First-principles data

| Compound | Space group | System | Theory | Result |
|---|---|---|---|---|
| Ag2MnPbTe4 | I-42m | on the lattice of Ag2HgPbTe4 | PBEsol+DMFT | long-time d-shell moment in the paramagnet (maximum over sites) 4.261 μB; largest instantaneous d-shell magnetic moment 4.324 μB |
| Ba2Ag5LaSe5S | Cm | - | r2SCAN | lattice parameter a 14.41 Å; lattice parameter b 4.398 Å; lattice parameter c 11.58 Å; crystal density 6.255 g/cm3; ⟨d_NN⟩ 2.739 Å; lattice angle β of the conventional cell 93.88 degrees |